Computed values

As measured, CsCdF3 (Pm-3m) has a bulk modulus of 63.31 GPa (perovskite (cubic), 298 K, adiabatic, ultrasonic pulse). We ran PBEsol on cubic perovskite caesium cadmium fluoride in No. 221 and found that its bulk modulus is 64 GPa.